r²SCAN+rVV10 gives tricarbonyl(cycloheptatriene)molybdenum adsorbed on amorphous HfO2 with 6.7 OH per nm² (1.19 nm² cell) (remark: one patch of a glass that a learned potential made) a d_min(O_molecule–Hf_surface) of 2.47 angstrom, a d_min(O_molecule–H_surface) of 2.25 angstrom and a net Bader charge on the adsorbed molecule of -0.01 e.